Calculated properties

Q: What does TPSS give for ε-TaN [P-62m]?
A: The density of states within about 0.2 eV of the Fermi energy is 0.093 states/eV per atom.

Q: What does PBEsol give for TaNb3Se8 [P2/m] (+1.5% [100] uniaxial strain)?
A: The mean atomic volume is 21.4 Å³ per atom.

Task: estimate the vdW-DF-cx result for GaBNSb [P-6m2] (remark: doubtful).
Answer: density of states within about 0.2 eV of the Fermi energy 0.043 states/eV per atom

Task: estimate the revTPSS result for Ta5NbN6 [Cm] (under biaxial strain of -0.5% in the (010) plane).
Answer: density of states within about 0.4 eV of the Fermi energy 0.112 states/eV per atom